According to r2SCAN+rVV10, the (3 1 1) cubic Au3TaSe4 surface (space group P-43m) (remark: may be polar) has a surface formation energy of 0.55 J m⁻².

At the r2SCAN level, the (1 0 0) tetragonal LiZn2InTe4 surface (space group I-4) shows a surface formation energy of 0.57 J m⁻².

According to r2SCAN+U, the (0 0 1) facet of orthorhombic NiFe2O4 (nickel ferrite) (space group Imma) (remark: may be polar) has a surface formation energy of 1.28 J m⁻².

According to r2SCAN+rVV10, the (1 0 2) tetragonal HgBeTe2 surface (space group I-42d) has a surface formation energy of 0.39 J m⁻².

At the r2SCAN+rVV10 level, the (1 0 0) facet of orthorhombic As2O3 (arsenic trioxide) (space group Pna2_1) shows a surface formation energy of 0.13 J m⁻².

According to r2SCAN, the (1 1 0) monoclinic Zn2Ti3O8 surface (space group P2_1/c) has a surface formation energy of 0.68 J m⁻².

According to r2SCAN, the (211) surface of Pb2ZrTiO6 (space group P4mm) has a surface formation energy of 0.96 J m⁻².

According to r2SCAN, the (2 2 1) cubic Sc3ZrIr4BiSb3 surface (space group P-43m) has a surface formation energy of 1.40 J m⁻².

According to r2SCAN, the (1 1 2) tetragonal BiPaO4 surface (space group I4_1/amd) has a surface formation energy of 0.64 J m⁻².

According to r2SCAN+rVV10, the (01-11) trigonal Hg3Cd4Te6I2 surface (space group P3m1) has a surface formation energy of 0.28 J m⁻².

According to r2SCAN, the (10-10) surface of Ni5Zn (space group P63/mcm) has a surface formation energy of 2.16 J m⁻².

At the r2SCAN level, the (0 0 1) monoclinic Sc2Cr3S12 surface (space group C2/m) shows a surface formation energy of 0.12 J m⁻².

At the r2SCAN+D4 level, the (10-13) facet of hexagonal As2Te3 (arsenic telluride) (space group P6_3) (remark: may be polar) shows a surface formation energy of 0.31 J m⁻².

According to r2SCAN, the (131) surface of CaNbV2N5 (space group Cmcm) has a surface formation energy of 1.19 J m⁻².

At the r2SCAN level, the (10-11) hexagonal V3W2B4C3 surface (space group P-6m2) shows a surface formation energy of 2.95 J m⁻².

According to r2SCAN, the (0001) surface of Cs3AgI2 (space group P-3m1) has a surface formation energy of 0.12 J m⁻².